First-principles data

Task: estimate the DFT-LDA result for Bi substituting for Ge (site 8 of 8) in SnSiGe2 (P1) (1 in 16).
Answer: calculated HOMO-LUMO energy gap ΔEHL 0.000 eV

Task: estimate the HISS result for a Ru_{In} center (site 1 of 4) in In₂AlP₂As (P3m1) (site fraction 1/16).
Answer: calculated HOMO-LUMO energy gap ΔEHL 0.000 eV

Task: estimate the DFT (PBEsol) result for chalcopyrite CuGaSe₂.
Answer: calculated HOMO-LUMO energy gap ΔEHL 0.138 eV

Q: What does HSE06 hybrid DFT give for an As_{Si} center (next to 3 Ge and 1 Si) in Sn₃Ge₂Si₂ (P1) (site fraction 1/8)?
A: The calculated HOMO-LUMO energy gap ΔEHL is 0.000 eV.

Task: estimate the r2SCAN+rVV10 result for a V_{Se}× center (site 1 of 3) in Mo₄S₄Se₃Te (Cm) (supercell of 24 atoms).
Answer: calculated HOMO-LUMO energy gap ΔEHL 0.000 eV

Q: What does optB88-vdW give for a V_{Ba}× center in BaSb₂P (C2/m) (supercell of 32 atoms)?
A: The calculated HOMO-LUMO energy gap ΔEHL is 0.000 eV.

Q: What does DFT (PBEsol) give for a N_{S} center in Cd₄SSe₂Te (Amm2) (site fraction 1/4)?
A: The calculated HOMO-LUMO energy gap ΔEHL is 0.000 eV.

Q: What does r2SCAN+D3(BJ)-ATM give for Hf2Ti2S5Se3 (P3m1)?
A: The calculated HOMO-LUMO energy gap ΔEHL is 0.109 eV.

Task: estimate the HSE06+D3(BJ) result for a V_{Zr}× center in Zr₂TiS₆ (P-3m1) (supercell of 36 atoms) (remark: doubtful: the moment doesn't fit the electron count, so bands are partly filled on this k-mesh).
Answer: calculated HOMO-LUMO energy gap ΔEHL 0.000 eV, total spin moment per cell 1 μB and maximum local spin moment 0.341 μB

Task: estimate the HSE06 hybrid DFT result for a V_{Cl}× center in a sheet of AlOCl (supercell of 24 atoms).
Answer: calculated HOMO-LUMO energy gap ΔEHL 2.285 eV, total spin moment per cell 1 μB and maximum local spin moment 0.138 μB

Task: estimate the optB88-vdW result for an In_{Sn} center (next to 1 C) in Sn₃Si₅C₂Ge₆ (P1) (site fraction 1/6).
Answer: calculated HOMO-LUMO energy gap ΔEHL 0.000 eV

Task: estimate the DFT-LDA result for a neutral Te vacancy (site 1 of 3) in SnGe4S2Te3 (Cm) (30-atom cell).
Answer: calculated HOMO-LUMO energy gap ΔEHL 0.000 eV

Task: estimate the HSEsol result for In5GaP4Sb2 (P3m1).
Answer: calculated HOMO-LUMO energy gap ΔEHL 0.000 eV

Q: What does HSE06 hybrid DFT give for a P_{Mg} center in MgB₄ (Pnma) (site fraction 1/8)?
A: The calculated HOMO-LUMO energy gap ΔEHL is 0.000 eV.

Task: estimate the HSE06 hybrid DFT result for a V_{Y}× center in YPdAs (P31m) (supercell of 27 atoms).
Answer: calculated HOMO-LUMO energy gap ΔEHL 0.000 eV

Q: What does MS0 give for a Ta_{Bi} center (next to 3 Bi) in sulphotsumoite (Bi₃Te₂S) (site fraction 1/18)?
A: The calculated HOMO-LUMO energy gap ΔEHL is 0.000 eV.

Q: What does rVV10 give for LiSn2BiSe4 (P2/m)?
A: The calculated HOMO-LUMO energy gap ΔEHL is 0.000 eV.

Q: What does DD-r2SCANH give for Ge substituting for S in GaS (R-3m) (1 in 14)?
A: The calculated HOMO-LUMO energy gap ΔEHL is 1.389 eV.

Q: What does DFT (PBEsol) give for La substituting for Sr in SrGa2Te4 (Cccm) (25% La)?
A: The calculated HOMO-LUMO energy gap ΔEHL is 0.000 eV.

Task: estimate the GW (G0W0 from r2SCAN) result for MgVO3 (Cmcm).
Answer: calculated HOMO-LUMO energy gap ΔEHL 3.710 eV

Task: estimate the HSE06 hybrid DFT result for a Bi_{Ta} center in trirutile Ta₂VO₆ (site fraction 1/8) (remark: not the ground state).
Answer: calculated HOMO-LUMO energy gap ΔEHL 1.172 eV, total spin moment per cell 10 μB and maximum local spin moment 2.332 μB

Task: estimate the HSE06 hybrid DFT result for a V_{In}× center (site 3 of 5) in In₅Al₂Sb₇ (P1) (supercell of 42 atoms) (remark: doubtful: a hybrid seldom loses a moment, so this one has probably kept a false state from its start).
Answer: calculated HOMO-LUMO energy gap ΔEHL 0.000 eV, total spin moment per cell 0.000 μB and maximum local spin moment 0.260 μB

Task: estimate the DD-RSH-CAM result for Rb₂KVOF₅ (I4mm).
Answer: calculated HOMO-LUMO energy gap ΔEHL 9.287 eV and maximum local spin moment 1.112 μB

Q: What does CAM-B3LYP give for a V_{Cu}× center in Sr₂UCu₂S₅ (C2/m) (supercell of 30 atoms)?
A: The calculated HOMO-LUMO energy gap ΔEHL is 2.886 eV, the total spin moment per cell is 5 μB and the maximum local spin moment is 1.827 μB.

Q: What does DFT-LDA give for a Ni_{Mn} center in MnRh₂S₄ (I4₁/amd) (site fraction 1/4)?
A: The calculated HOMO-LUMO energy gap ΔEHL is 0.000 eV.

Task: estimate the HSE06 hybrid DFT result for CsRb2IrO4 (I-4m2).
Answer: calculated HOMO-LUMO energy gap ΔEHL 1.572 eV and maximum local spin moment 0.972 μB

Task: estimate the MS2 result for a V_{As}× center (site 3 of 5) in In₃Al₃As₅Sb (P3m1) (supercell of 36 atoms) (remark: doubtful: the moment doesn't fit the electron count, so bands are partly filled on this k-mesh).
Answer: calculated HOMO-LUMO energy gap ΔEHL 0.000 eV

Q: What does DFT (PBEsol) give for an In_{Mo} center in rocksaline MgMoN₂ (site fraction 1/8)?
A: The calculated HOMO-LUMO energy gap ΔEHL is 0.000 eV.

Q: What does DFT (PBEsol) give for a neutral Ni-on-Si antisite (site 2 of 2) in HfTi3Ni4Si4 (P-43m) (24-atom cell)?
A: The calculated HOMO-LUMO energy gap ΔEHL is 0.000 eV.

Task: estimate the r2SCAN+D3(BJ) result for a V_{P}× center (site 5 of 7) in In₆AlP₇ (R3m) (supercell of 42 atoms) (remark: doubtful: the moment doesn't fit the electron count, so bands are partly filled on this k-mesh).
Answer: calculated HOMO-LUMO energy gap ΔEHL 0.000 eV

Task: estimate the rev-vdW-DF2 result for a S_{Se}× center (site 4 of 8) in TiSn₄S₂Se₈ (P3m1) (supercell of 45 atoms).
Answer: calculated HOMO-LUMO energy gap ΔEHL 0.050 eV

Task: estimate the TPSS result for a V_{Sb}× center (site 1 of 2) in Al₄PAsSb₂ (R3m) (supercell of 32 atoms) (remark: doubtful: the moment doesn't fit the electron count, so bands are partly filled on this k-mesh).
Answer: calculated HOMO-LUMO energy gap ΔEHL 0.000 eV